First-principles data

AM05 gives KAgO2 (C2/c) (+1% biaxial strain in the (001) plane) a calculated smallest direct gap of 1.515 eV.
HSEsol predicts that ZnIn₂O₄ (Imma) has a calculated smallest direct gap of 1.966 eV.